## AlCuLuLi (F$\bar{4}$3m)
r2SCAN results
colour CIELAB (L*): 74
colour CIELAB (a*): 0.00
colour CIELAB (b*): 3
colour CIELAB (C*): 3

## Sc$_6$TeSe$_2$S$_3$ (C2/m)
r2SCAN results
colour CIELAB (L*): 71
colour CIELAB (a*): 1
colour CIELAB (b*): 31
colour CIELAB (C*): 31

## Ga$_8$PtPd$_2$ (C2/m)
r2SCAN results
colour CIELAB (L*): 85
colour CIELAB (a*): 1
colour CIELAB (b*): 2
colour CIELAB (C*): 3

## CuRh$_9$Ta$_2$ (P4/mmm)
r2SCAN results
colour CIELAB (L*): 83
colour CIELAB (a*): 4
colour CIELAB (b*): -1
colour CIELAB (C*): 4